palladium silicide [P6̄2m, no. 189], In interstitial (Inᵢ) by PBEsol on r2SCAN geometries (remark: not checked against measurements) → solution energy (against bulk In) 0.66 eV